DFT results

AlN (aluminum nitride), nickel atom occupying an aluminum lattice site ($\mathrm{Ni_{Al}}$), charge -2, spin 1/2, about Cs symmetry, nucleus: Al with 4 N at 1.82 to 1.93 Å, 3.05 Å from the atom with the most spin / DD-PBE0 on HSE06 geometries / ²⁷Al quadrupolar coupling constant -7.60 MHz / spin density integrated over the atom's Voronoi cell 0.001 electrons